[DFT (PBE)] Ca1 Li4 Mg1 Si2(11-20) surface [R3m], 9.0 Å thick (remark: doubtful: it includes the strain energy of another functional's geometry): surface energy per unit area = 0.7 J m-2
[DFT (r2SCAN)] Pb2 Se1 Te1(0 0 1) surface [P-1], 14.5 Å thick: surface energy per unit area = 0.3 J m-2
[vdW-DF] Mg4Sb2O [I4/mmm], (001) surface, 14.4 Å film (remark: doubtful: it includes the strain energy of another functional's geometry): surface energy per unit area = 0.5 J m-2
[vdW-DF-cx] MoNi [P4/mmm], (101) surface, 8.6 Å film (remark: doubtful: it includes the strain energy of another functional's geometry): surface energy per unit area = 2.9 J m-2
[DFT (PBEsol)] cubic strontium difluoride(3 1 1) surface, 10.4 Å thick: surface energy per unit area = 0.9 J m-2; vs measured: SrF2 (fluorite, Fm-3m): surface energy = 0.42 J/m² (controlled cleavage)
[MACE-MPA-0 (machine-learned potential)] Co1 O2 Pt1(11-20) surface [R-3m], 8.6 Å thick: surface energy per unit area = 1.0 J m-2
[DFT (PBEsol)] Co2 Pd1(1 0 0) surface [Immm], 6.5 Å thick: surface energy per unit area = 2.3 J m-2
[DFT (r2SCAN)] YTaO4 [P21], (001) surface, 5.4 Å film (remark: doubtful: it includes the strain energy of another functional's geometry): surface energy per unit area = 1.9 J m-2